scission of surface-bound CHCCHC into surface-bound CHCCH and a carbon adatom on Rh(100) by rev-vdW-DF2 -> d<sub>TS</sub>(C–C) of the breaking bond 1.89 Å, ν<sub>imag</sub> of the transition state (magnitude, slab frozen) 313 1/cm, net charge on the adsorbate at the saddle point (Bader partitioning) -0.77 e, ZPE correction to the forward barrier -0.06 eV
ordered In<sub>0.75</sub>Al<sub>0.25</sub>As [P-43m], vanadium on the Al site, chemically ordered alloy by DD-RSH-CAM (remark: spin-orbit coupling matters here, and is left out; less sure for a partly filled d or f shell; this method missed its lab check) -> E(0/-) - E<sub>VBM</sub> 1.02 eV, E<sub>CBM</sub> - E(0/-) 0.13 eV
the reaction Ta(CH3)3Cl2* → Ta(CH3)2Cl2* + CH3* on Si-terminated TaSi2(10-12) precovered with 17.7 Ta per nm², 1.53 nm² cell by RPBE//rev-vdW-DF2 (remark: the layer has a lower arrangement that the search missed; the surface itself rearranges; the saddle is mainly another motion than the bond's breaking) -> apparent activation barrier, referenced to the gas-phase reactant -2.98 eV, TS energy shift, covered minus clean surface, gas-referenced -4.17 eV
amorphous In-Ga-O with In:Ga = 1:5, O atom (bonded to 1 In and 2 Ga; 3.26 Å from the defect) at interstitial H (charge -1; as a hydroxyl; nearest metals Ga at 2.4 Å, In at 2.6 Å, Ga at 2.7 Å, Ga at 2.9 Å and Ga at 2.9 Å) by LAK on r²SCAN geometries (remark: such values missed their lab check; a learned potential made the glass; metals trap two of the electrons, and in HSE06 such forms are almost never as stable as charge +1) -> NQCC C_Q for ¹⁷O 5.97 MHz
HF<sub>2</sub>⁻-mediated Si–N bond breaking in the Si(NH<sub>2</sub>)<sub>2</sub>(OH)-NHSiH<sub>3</sub> cluster model of silicon nitride in water, no added explicit waters, c(etchant) = 1 mol dm⁻³, via an associative pathway by PBE0-D3(BJ)/SMD//B3LYP-D4 (remark: this method missed its lab check; with so few waters the separated reactants lie too high, so the etchant seems too reactive) -> Gibbs free energy of the reactant complex relative to the separated reactants at 25 °C 5.7 kJ/mol, activation free energy from the separated reactants to the first transition state (Si–F bond formation) at 25 °C 62.3 kJ/mol, relative free energy ΔG of the adduct IM1 at 25 °C (separated reactants taken as zero) -9.5 kJ/mol, G<sub>rel</sub> of the 2nd TS (H transfer, 25 °C, reference: reactants at infinite separation) 65.2 kJ/mol, free energy of intermediate 2 (an adduct) with respect to the isolated reactants at 25 °C 21.9 kJ/mol, Gibbs energy ΔG of the post-reactive complex relative to the reactants at infinite separation (25 °C) -26.1 kJ/mol
HF<sub>2</sub>⁻-induced Si–Si cleavage of SiH<sub>2</sub>(SiH<sub>3</sub>)-SiH<sub>3</sub> in water (cluster model for Si), no further explicit waters, etchant at 1 mol/L, an alternative to the lowest path found, direct path with no adduct by ωB97M-V/SMD//B3LYP-D4 (remark: this method missed its lab check; with so few waters the barrier may be far off) -> activation free energy at 25 °C (largest rise from the reactants or any earlier minimum) 73.8 kJ/mol
the reaction Al(N(CH3)2)2(acac)* → Al(N(CH3)2)2* + acac* on Al/Cu-terminated η2-CuAl(001) (axes b < c < a), acac: acetylacetonate by optB88-vdW//rev-vdW-DF2 (remark: the same calculation in rev-vdW-DF2 missed its lab check; no saddle, and the path may rise further) -> top of the proposed energy profile, referenced to the adsorbed reactant 1.43 eV, top of the proposed energy profile, with the gas-phase reactant as the zero of energy -2.00 eV
unfunctionalized (10-10) face of ZnO in the wurtzite structure, N atom (in C6H18N3Zr; bonded to 2 C and Zr) of the adsorbed product of the step Zr(NMe2)4 → Zr(NMe2)3* + NMe2*, areal coverage of 0.75 per square nanometer by HSE06 ΔSCF on r²SCAN+rVV10 geometries (remark: not checked against measurements; the product may have lower forms) -> core-level shift (CLS) of N 1s relative to N with 2 C and one Zr as bonded neighbours in the isolated Zr(NMe2)4 molecule 0.42 eV